Computed values

Crystal, Space group, Functional, Result
Pb4SnTe5, C2/m, PBEsol, average distance from Te to its 6 nearest neighbors 3.207 angstrom
Sn2Pb6Se5Te2S, Pm, PBEsol, average distance from Te to its 6 nearest neighbors 3.161 angstrom; average distance from S to its 6 nearest neighbors 3.017 angstrom
Pb4Te2SSe, Pmmm, r2SCAN, average distance from Te to its 6 nearest neighbors 3.166 angstrom